{"formula": "rhombohedral Mo3N2 (10-11) surface", "sg": "No. 166", "case": "9.8 Å film", "xc": "r2SCAN", "specific surface energy [J/m2]": 2.64}